Calculated properties

With r2SCAN+rVV10, we obtain for Cs3NbOS3 (R3m) a calculated minimum direct energy gap of 3.12 eV.
With DFT-HSE06, we obtain for ordered Cs$_{0.5}$K$_{1.5}$NaSb (P3m1) a calculated minimum direct energy gap of 0.96 eV, a calculated E$_{gap}$ with SO coupling of 0.79 eV and a calculated min. direct gap (incl. SOC) of 0.79 eV.
Calculations on InBePO$_{4}$ (Pna2$_{1}$) with DFT-HSE06 yield a calculated minimum direct energy gap of 3.60 eV and a calculated E$_{gap}$ with SO coupling of 3.18 eV.
Calculations on SmRb$_{3}$P$_{2}$S$_{8}$ (P2$_{1}$) with DFT-HSE06 (remark: 4f levels left out) yield a calculated minimum direct energy gap of 3.15 eV.
With DFT-HSE06, we obtain for CrCaP$_{2}$O$_{7}$ (P$\bar{1}$) a calculated minimum direct energy gap of 4.19 eV.
Calculations on the thallium indium vanadium bromide Tl$_{3}$In$_{3}$VBr$_{8}$ (R$\bar{3}$m) with DFT-HSE06 yield a calculated minimum direct energy gap of 2.09 eV and a calculated E$_{gap}$ with SO coupling of 1.97 eV.
With DFT-r2SCAN, we obtain for Y₂MnO₂Se₂ (C2/m) a calculated minimum direct energy gap of 1.93 eV.
With DFT-HSE06, we obtain for Rb₃Sm(BO₃)₂ (P3̄m1) (remark: 4f levels left out) a calculated minimum direct energy gap of 4.37 eV.
Calculations on Sr2ZnAs2 (Ibam) with DFT-HSE06 yield a calculated minimum direct energy gap of 1.49 eV and a calculated E$_{gap}$ with SO coupling of 1.05 eV.
Calculations on aluminium thiophosphate (AlPS$_{4}$) (P$\bar{4}$2c) with DFT-HSE06 yield a calculated minimum direct energy gap of 4.11 eV and a calculated E$_{gap}$ with SO coupling of 3.73 eV.
With DFT-r2SCAN, we obtain for the thallium barium chromium oxide Tl$_{2}$BaCr$_{2}$O$_{8}$ (R$\bar{3}$m) a calculated minimum direct energy gap of 2.77 eV and a calculated E$_{gap}$ with SO coupling of 2.70 eV.
Calculations on C$_{7}$H$_{7}$IO$_{2}$ (P2$_{1}$) with DFT-HSE06 yield a calculated minimum direct energy gap of 3.42 eV, a calculated E$_{gap}$ with SO coupling of 3.27 eV and a calculated min. direct gap (incl. SOC) of 3.30 eV.
Calculations on ordered InSb$_{0.5}$P$_{0.5}$ (I$\bar{4}$2d) with GW (G₀W₀@r2SCAN) yield a calculated minimum direct energy gap of 0.72 eV, a spectral weight of the quasiparticle peak at the VBM of 0.74, a Z factor at the conduction band edge of 0.76, a calculated E$_{gap}$ with SO coupling of 0.62 eV and a calculated min. direct gap (incl. SOC) of 0.62 eV.
Calculations on the silver palladium tin fluoride Ag$_{2}$PdSnF$_{8}$ (P$\bar{1}$) with DFT-HSE06 yield a calculated minimum direct energy gap of 2.97 eV, a calculated E$_{gap}$ with SO coupling of 2.95 eV and a calculated min. direct gap (incl. SOC) of 2.95 eV.
Calculations on the lithium thallium cobalt oxide Li$_{2}$TlCoO$_{4}$ (I$\bar{4}$2m) with r2SCAN+U yield a calculated minimum direct energy gap of 1.39 eV and a calculated E$_{gap}$ with SO coupling of 0.99 eV.
Calculations on the sodium silver copper bromide Na$_{2}$AgCuBr$_{6}$ (P1) with DFT-HSE06 yield a calculated minimum direct energy gap of 0.56 eV.